{"compound": "ClH3Li4O3", "space_group": "P2_1/m, no. 11", "method": "DFT-r2SCAN", "oxygen 2p occupation number per atom": 5.3, "O 2p-band center vs. VBM (occupied states) [eV]": -1.54, "hydrogen 1s occupation number per atom": 0.3, "H 1s-band center vs. VBM (occupied states) [eV]": -4.32, "chlorine 3p occupation number per atom": 5.7, "Cl 3p-band center vs. VBM (occupied states) [eV]": -1.45}
{"compound": "S3Y6Zn2", "space_group": "C2/m, no. 12", "method": "DFT-r2SCAN", "yttrium 4d occupation number per atom": 2.2, "normalized first moment of the occupied Y 4d projected density of states about E_F [eV]": -2.19, "zinc 3d occupation number per atom": 9.9, "normalized first moment of the occupied Zn 3d projected density of states about E_F [eV]": -7.26, "sulfur 3p occupation number per atom": 4.6, "normalized first moment of the occupied S 3p projected density of states about E_F [eV]": -5.02}
{"compound": "Ba2In2O5", "space_group": "C2/c, no. 15", "method": "DFT-r2SCAN", "barium 5p occupation number per atom": 5.9, "Ba 5p-band center vs. VBM (occupied states) [eV]": -10.78, "indium 5s occupation number per atom": 0.6, "In 5s-band center vs. VBM (occupied states) [eV]": -5.00, "indium 5p occupation number per atom": 0.8, "In 5p-band center vs. VBM (occupied states) [eV]": -2.86}
{"compound": "BiCuMo2O8", "space_group": "P1", "method": "DFT-r2SCAN", "molybdenum 4d occupation number per atom": 3.4, "Mo 4d-band center vs. VBM (occupied states) [eV]": -5.98, "oxygen 2p occupation number per atom": 4.8, "O 2p-band center vs. VBM (occupied states) [eV]": -4.52}